Simulation summary

r2SCAN run on Ca8Au2In in C2/m finished: reflectance at 450 nm = 59 %, reflectance at 550 nm = 62 %, reflectance at 633 nm = 64 %, reflectance at 650 nm = 65 %
r²SCAN+U+rVV10 run on K3InV2Cl9 in P-3m1 finished: ab-plane effective electron mass = 5.1 mₑ, electron mass parallel to the c-axis = 3.5 mₑ
r2SCAN run on CaNi₂Y in No. 38 finished: bulk modulus K = 56 GPa
r2SCAN run on La₄N₁₀W₃ in No. 139 finished: mass per unit volume = 9.06 g/cm^3
r²SCAN+rVV10 run on LiPRa in No. 62 finished: shortest Li–P distance = 2.56 angstrom, shortest Li–Ra distance = 3.26 angstrom
r2SCAN run on Br₈Li₂Sn₃ in No. 12 finished: r²SCAN bandgap excluding SOC = 2.71 eV
r²SCAN+rVV10 run on Cs₃In₂Sb₃ in No. 63 finished: mean atomic volume = 39 Å³ per atom
r2SCAN run on Sc4SnO in C2/c finished: average interband dielectric loss factor ε″ over the 800–2500 nm band = 34